Formula & Symmetry & Case & Method & E_f [eV] \\
\hline
NbZn2Al & No. 123 & neutral nitrogen at an interstitial site (N_i), relative to the pure elements, supercell of 32 atoms & PBEsol & 0.64 \\